DFT results

With PBEsol ΔSCF on r²SCAN geometries, we obtain for the C–S complex (C(Si)–S(Si)) in diamond cubic Si (Fd3̄m) (charge 0, atom: S with 3 Si at 2.30 to 2.31 Å, part of the defect) (remark: such values missed their lab check, which had only other elements; one k-point can split like atoms by about 0.3 eV; less sure, as charge may have moved towards the hole) a S 2p core-level shift with respect to S_Si in the 0 charge state of 0.06 eV.
With PBEsol ΔSCF on r²SCAN geometries, we obtain for the P–S complex (P(Si)–S(O)) in quartz (SiO₂) (P3₂21) (charge -1, atom: S with 1 Si at 2.01 Å, part of the defect) (remark: such values missed their lab check, which had only other elements) a S 2p core-level shift with respect to S_O in the 0 charge state of -2.89 eV.
With HSE06 ΔSCF on r²SCAN geometries, we obtain for a missing W atom (V(W)) in 2H-WS₂ (2H polytype, at the measured lattice, charge 0, atom: S with 2 W at 2.34 to 2.39 Å, 2.4 Å from the defect) (remark: such values missed their lab check, which had only other elements) a change in sulfur 2p binding energy from its perfect-crystal value of -1.16 eV.
With r²SCAN ΔSCF, we obtain for C on S's site next to a vacancy of S in 2H-MoS2 (P63/mmc) (2H polytype, at the measured lattice, charge 0, atom: S with 3 Mo at 2.38 to 2.42 Å, 3.3 Å from the defect) (remark: such values missed their lab check, which had only other elements) a change in sulfur 2p binding energy from its perfect-crystal value of 0.03 eV, an initial-state contribution to the S 2p core-level shift relative to the perfect crystal of 0.05 eV and a final-state contribution to the S 2p core-level shift relative to the perfect crystal of -0.02 eV.
Calculations on S on O's site next to a vacancy of Zn in wurtzite ZnO (P63mc) (charge -2, atom: S with 3 Zn at 2.24 to 2.25 Å, part of the defect) with HSE06 ΔSCF on r²SCAN geometries (remark: such values missed their lab check, which had only other elements) yield a S 2p core-level shift with respect to S_O in the 0 charge state of -1.34 eV.